Computed values

| crystal | system | method | remark | result |
|---|---|---|---|---|
| polar orthorhombic (Pca21) Hf0.5Zr0.5O2 with Sr on 3.12% of the cation sites and compensating vacancies on 1.56% of the O sites | (001) film at -2% biaxial strain, one quasi-random Zr16Hf15SrO63 cell, lowest unconstrained path found for polarization reversal in 32 formula units | DFT-PBEsol | not checked against measurements | transition-state energy for polarization switching, relative to the initial polar state 27.6 meV per formula unit |
| polar orthorhombic (Pca21) ZrO2 with La on 3.12% of the cation sites and Cl on 1.56% of the anion sites | stress-free, one quasi-random Zr31LaO63Cl cell, uniform polarization reversal with oxygen crossing the cation planes, through Pbcm | r2SCAN+rVV10 | not checked against measurements | transition-state energy for polarization switching, relative to the initial polar state 127.5 meV per formula unit; energy offset of the reversed-polarization state from the starting state, without dopant migration 18.0 meV per formula unit; c-axis spontaneous polarization, half the polarization change on switching 63.9 μC cm⁻² |
| wurtzite-structure AlN containing 16.7 at.% magnesium and 16.7 at.% zirconium relative to total cations | (0001) film, +2% biaxial strain, one Al32Mg8Zr8N48 SQS, lowest-barrier unconstrained switching path found, 48 f.u. | DFT (LDA) | not checked against measurements | transition-state energy for polarization switching, relative to the initial polar state 48.9 meV per formula unit |
| wurtzite-structure Al0.67Sc0.33N containing 2.08 at.% zinc and 2.08 at.% hafnium relative to total cations | zero pressure, single Al30Sc16HfZnN48 SQS realization, lowest switching path found with all atoms free to move independently, 48 f.u. | DFT-PBEsol | not checked against measurements; its saddle is one of uniform reversal | transition-state energy for polarization switching, relative to the initial polar state 37.1 meV per formula unit |
| polar orthorhombic (Pca21) HfO2 with Sn on 6.25% of the cation sites | (001) film at +2% biaxial strain, one quasi-random Hf30Sn2O64 cell, uniform polarization reversal with oxygen crossing the cation planes, through Pbcm | r2SCAN+rVV10 | not checked against measurements | transition-state energy for polarization switching, relative to the initial polar state 174.2 meV per formula unit; energy offset of the reversed-polarization state from the starting state, without dopant migration 0.2 meV per formula unit; c-axis spontaneous polarization, half the polarization change on switching 74.2 μC cm⁻² |
| wurtzite-type GaN with indium substituted on 16.7% of the cation sites | (0001) epitaxial film, biaxial strain of 0%, alloy modelled by one Ga40In8N48 SQS, spatially uniform P reversal passing through hexagonal BN-like layers | DFT-r2SCAN | not checked against measurements | transition-state energy for polarization switching, relative to the initial polar state 542.1 meV per formula unit; energy offset of the reversed-polarization state from the starting state, without dopant migration 0.1 meV per formula unit; c-axis spontaneous polarization, half the polarization change on switching 128.1 μC cm⁻² |
| Ba-substituted polar orthorhombic Hf0.5Zr0.5O2 with Ba on 3.12% of cation sites and 1.56% of the O sites vacant to compensate it | (001) film, +1% biaxial strain, Zr16Hf15BaO63 SQS cell, homogeneous polarization switching with polar and spacer layers interchanged | r2SCAN+rVV10 | not checked against measurements | transition-state energy for polarization switching, relative to the initial polar state 39.2 meV per formula unit; energy offset of the reversed-polarization state from the starting state, without dopant migration 23.0 meV per formula unit; c-axis spontaneous polarization, half the polarization change on switching 45.6 μC cm⁻² |
| hexagonal wurtzite AlN with 2.08% anion-site As doping | Al48N47As cell relaxed to zero stress, spatially uniform P reversal passing through the layered hexagonal configuration | r2SCAN+rVV10 | not checked against measurements | transition-state energy for polarization switching, relative to the initial polar state 249.8 meV per formula unit; energy offset of the reversed-polarization state from the starting state, without dopant migration 0.0 meV per formula unit; c-axis spontaneous polarization, half the polarization change on switching 133.1 μC cm⁻² |